formula  symmetry  case  method  remark  result
hexagonal AlPtMg2  P63/mmc, #194  -  PBEsol  -  enthalpy of formation -0.7 eV atom⁻¹
triclinic GaAlLi2Te2Se2  P1, #1  -  r²SCAN  -  enthalpy of formation -1.0 eV atom⁻¹
orthorhombic Na8Rb2Cs2AsP3  Fmm2, #42  -  rMS-RPBEl  -  reciprocal of the direction-averaged inverse hole effective mass 1.269 m₀
tetragonal Ga4Ti2Ca  I4/mmm, #139  neutral interstitial gallium, 28 atoms per supercell, pure elements as reference  PBEsol  -  E_form 2.6 eV
Ti4SnBiN2  P-6m2  Sb substituting for Bi, 1 in 4  OFR2  -  DOS near EF (about ±0.4 eV) 0.587 states/eV per atom
trigonal AlScN2  P3m1, #156  indium substitutional on aluminum (site 1 of 2), 1/8 substitution  r2SCAN+rVV10  doubtful: it includes the strain energy of another functional's geometry  substitution energy 2.9 eV
rhombohedral AuBa2P  R3m, #160  -  HISS+SOC  -  calculated Eg (direct) 1.448 eV
purple plague (AuAl2)  Fm-3m  Mg substituting for Al, 3.12% Mg  r²SCAN  doubtful  DOS near EF (about ±0.4 eV) 0.330 states/eV per atom
K2Au2ZrS4  C222  -  r2SCAN50  -  calculated electronic band gap 4.4 eV
CaNi3Al2  P6/mmm  Sr substituting for Ca, 1 in 6  PBEsol  -  DOS near EF (about ±0.4 eV) 0.455 states/eV per atom
tetragonal Ga2Cu2NiPdZr2  P-4m2, #115  neutral vacancy on the nickel sublattice, 32 atoms per supercell, pure elements as reference  r²SCAN  -  E_form 1.0 eV
RuCuZn2  R-3m  (10-10) surface, 7.7 Å film  HSE06  doubtful: it includes the strain energy of another functional's geometry  surface formation energy 1.5 J m-2
RuB  -  (10-10) thin film, ≈12 Å thick, B → C substitution at the outermost B sites  PBEsol  -  DOS near EF (about ±0.2 eV) 0.350 states/eV per atom
trigonal CaCsSbCl6  P312, #149  neutral oxygen interstitial defect, 27 atoms per supercell, pure elements as reference  MACE-MPA-0 (machine-learned potential)  -  E_form 0.3 eV
tetragonal IrRu3Hf4(100) surface  I4/mmm, #139  11.4 Å thick layer  PBEsol  -  work function Φ 4.5 eV
monoclinic Al4Mo  Cm, #8  bismuth substitutional on aluminum (site 1 of 7), dopant: Bi, 4.17%  BLYP  -  DOS near EF (about ±0.4 eV) 0.216 states/eV per atom
cubic PtCaGe(001) surface  P213, #198  6.4 Å thick layer  PBEsol  -  surface formation energy 1.2 J m-2
MnAu2  Pnma  Zn substituting for Mn, 1 in 8  PBEsol  -  substitution energy -0.5 eV
La2Co5IrRh4  C2/m  -  MACE-MPA-0 (machine-learned potential)  -  enthalpy of formation -0.2 eV atom⁻¹
tetragonal SnCuAg2Te4  I-42m, #121  -  r²SCAN  -  elastic tensor component C33 60.94 GPa; elastic tensor component C44 18.84 GPa; Poisson's ratio from the Hill-averaged bulk and shear moduli 0.376; speed of sound (longitudinal, polycrystalline) 3.236 km/s; transverse wave speed cT in a polycrystalline solid 1.442 km/s; Debye temperature (elastic) 154.4 K
monoclinic Al3BAs2P2  Cm, #8  -  GAM  -  reciprocal of the direction-averaged inverse hole effective mass 0.302 m₀; shear modulus (VRH average) 58.50 GPa; Young's modulus E in the Hill approximation 142.1 GPa; maximum phonon frequency at Γ (simulation cell) 645.5 1/cm; Poisson's ratio from the Hill-averaged bulk and shear moduli 0.215; empirically estimated Vickers hardness 8.833 GPa
Mo2Co3NiSi6  Pm  -  WC  -  calculated electronic band gap 0.0 eV
monoclinic In2Ag2STe3  C2, #5  -  TM  doubtful: this method may have relaxed the cell to another structure than the given one  cell volume per atom 30 Å³ per atom
orthorhombic Ti2FeO5(001) surface  Cmcm, #63  15.0 Å thick layer  HISS  -  calculated electronic band gap 3.0 eV
Ba3HfTiMnO9  P3m1  -  PET-OMat-S (machine-learned potential)  -  compression modulus 151 GPa
SrZn2In  R3m  (11-20) surface, 4.4 Å film  PBEsol  -  surface formation energy 0.8 J m-2
Cs2ZnS2  Ibam  neutral O interstitial, 30-atom cell  PBEsol  -  calculated max. energy gap near EF 2.534 eV; calculated electronic gap between occupied and empty levels 2.534 eV
Y4Al2O  -  (100) film, about 11 Å thick (on the ordered crystal's own axes)  HSE12s  doubtful: this k-mesh is coarse for a metal  work function Φ 3.0 eV
rhombohedral In4ZnMgO8  R3m, #160  neutral interstitial oxygen, 28 atoms per supercell, pure elements as reference  PBEsol  -  E_form 1.5 eV
D022 Al3V  -  iridium substitutional on vanadium, 1/9 substitution  vdW-DF-cx  doubtful: it includes the strain energy of another functional's geometry  substitution energy -0.3 eV
monoclinic Ga3TeSeS  Cm, #8  2D slab, 1 monolayer  r²SCAN  doubtful: it includes the strain energy of another functional's geometry  enthalpy of formation -0.6 eV atom⁻¹
triclinic GaIn2AlRb4As4O2  P1, #1  -  SevenNet-l3i5 (machine-learned potential)  -  ΔE_mix vs. Cm Rb2InGaAs2O and Cm Rb2AlInAs2O -0.103 meV atom⁻¹